isolated Al adatom at a close-packed step edge of Ag(100) by transition-state theory on PBEsol with r2SCAN+rVV10's prefactor (remark: the same calculation in r2SCAN+rVV10 missed its lab check on barriers) -> rate per path of descending the step by a hop (25 °C) 0.034 s⁻¹, rate per path of descending the step by a hop (100 °C) 25 s⁻¹, rate per path of descending the step by a hop (250 °C) 47000 s⁻¹, rate per path of descending the step by a hop (400 °C) 3.1e+06 s⁻¹
a single Zr adatom at a B step (with a triangular microfacet) of Ir(111) by transition-state theory on r2SCAN+rVV10 (remark: this method missed its lab check on barriers; the program warned about an electronic state) -> rate per path of descending the step by a hop (25 °C) 0.032 s⁻¹, rate per path of descending the step by a hop (100 °C) 19 s⁻¹, rate per path of descending the step by a hop (250 °C) 29000 s⁻¹, rate per path of descending the step by a hop (400 °C) 1.7e+06 s⁻¹